Q: What does PBEsol give for rhombohedral ZnLa$_2$SiO$_6$ [No. 148]?
A: The C$_{33}$ is 327.6 GPa, the C$_{44}$ is 64.19 GPa, the Voigt-Reuss-Hill Poisson ratio ν$_{VRH}$ is 0.359, the longitudinal sound velocity v$_l$ (polycrystalline) is 6.071 km s⁻¹, the polycrystalline transverse sound velocity is 2.846 km s⁻¹ and the Debye temperature derived from elastic moduli is 427.3 K.

Task: estimate the HSE06 result for TaAgGe2 [P4/nmm].
Answer: C$_{33}$ 188.4 GPa, C$_{44}$ 54.62 GPa, Voigt-Reuss-Hill Poisson ratio ν$_{VRH}$ 0.319, longitudinal sound velocity v$_l$ (polycrystalline) 4.505 km s⁻¹, polycrystalline transverse sound velocity 2.323 km s⁻¹ and Debye temperature derived from elastic moduli 303.0 K

Task: estimate the PBEsol result for rhombohedral Mg$_2$AlBiO$_6$ [No. 146].
Answer: C$_{33}$ 231.8 GPa, C$_{44}$ 74.28 GPa, Voigt-Reuss-Hill Poisson ratio ν$_{VRH}$ 0.262, longitudinal sound velocity v$_l$ (polycrystalline) 6.643 km s⁻¹, polycrystalline transverse sound velocity 3.770 km s⁻¹ and Debye temperature derived from elastic moduli 565.2 K

Q: What does PBEsol give for tetragonal LiBaN [No. 131]?
A: The C$_{33}$ is 96.62 GPa, the C$_{44}$ is 13.60 GPa, the Voigt-Reuss-Hill Poisson ratio ν$_{VRH}$ is 0.329, the longitudinal sound velocity v$_l$ (polycrystalline) is 4.084 km s⁻¹, the polycrystalline transverse sound velocity is 2.062 km s⁻¹ and the Debye temperature derived from elastic moduli is 253.1 K.

Q: What does HSE12 give for tetragonal Mg$_2$Zr$_2$Li [No. 139] (remark: doubtful: it relaxed to a cell whose proportions differ from the given one's by over 8%)?
A: The C$_{33}$ is 78.28 GPa, the C$_{44}$ is 62.45 GPa, the Voigt-Reuss-Hill Poisson ratio ν$_{VRH}$ is 0.221, the longitudinal sound velocity v$_l$ (polycrystalline) is 5.480 km s⁻¹, the polycrystalline transverse sound velocity is 3.280 km s⁻¹ and the Debye temperature derived from elastic moduli is 392.7 K.

Task: estimate the optPBE-vdW result for PdO2 [R-3m].
Answer: C$_{33}$ 42.24 GPa, C$_{44}$ 9.59 GPa and Voigt-Reuss-Hill Poisson ratio ν$_{VRH}$ 0.268

Task: estimate the PBEsol result for tetragonal BaAgGa$_3$ [No. 119].
Answer: C$_{33}$ 86.21 GPa, C$_{44}$ 36.31 GPa, Voigt-Reuss-Hill Poisson ratio ν$_{VRH}$ 0.279, longitudinal sound velocity v$_l$ (polycrystalline) 3.746 km s⁻¹, polycrystalline transverse sound velocity 2.074 km s⁻¹ and Debye temperature derived from elastic moduli 245.3 K

Q: What does HSE06 give for CaCdGe [P4/nmm]?
A: The C$_{33}$ is 97.24 GPa, the C$_{44}$ is 33.34 GPa, the Voigt-Reuss-Hill Poisson ratio ν$_{VRH}$ is 0.241, the longitudinal sound velocity v$_l$ (polycrystalline) is 4.263 km s⁻¹, the polycrystalline transverse sound velocity is 2.489 km s⁻¹ and the Debye temperature derived from elastic moduli is 284.7 K.

Task: estimate the PBEsol result for BaAu3Ga2 [P6/mmm].
Answer: C$_{33}$ 140.7 GPa, C$_{44}$ 35.56 GPa, directionally averaged bare plasma frequency 5.766 eV, ħω_p,ab 4.336 eV, intraband plasma energy for polarisation parallel to the c axis 7.881 eV and ρ × λ (directional average) 12.33 10⁻¹⁶ Ω m²

Task: estimate the AM05 result for tetragonal ScRhAu$_2$ [No. 123].
Answer: C$_{33}$ 242.4 GPa, C$_{44}$ 108.7 GPa, Voigt-Reuss-Hill Poisson ratio ν$_{VRH}$ 0.322, longitudinal sound velocity v$_l$ (polycrystalline) 4.436 km s⁻¹, polycrystalline transverse sound velocity 2.276 km s⁻¹ and Debye temperature derived from elastic moduli 300.0 K

Task: estimate the PBEsol result for hexagonal LaTlO$_3$ [No. 194].
Answer: C$_{33}$ 143.9 GPa, C$_{44}$ 46.35 GPa, Voigt-Reuss-Hill Poisson ratio ν$_{VRH}$ 0.350, longitudinal sound velocity v$_l$ (polycrystalline) 4.745 km s⁻¹, polycrystalline transverse sound velocity 2.278 km s⁻¹ and Debye temperature derived from elastic moduli 300.9 K

Task: estimate the PBEsol result for TaNbN [P4/nmm].
Answer: C$_{33}$ 428.0 GPa, C$_{44}$ 94.28 GPa, Voigt-Reuss-Hill Poisson ratio ν$_{VRH}$ 0.307, longitudinal sound velocity v$_l$ (polycrystalline) 5.934 km s⁻¹, polycrystalline transverse sound velocity 3.132 km s⁻¹ and Debye temperature derived from elastic moduli 445.1 K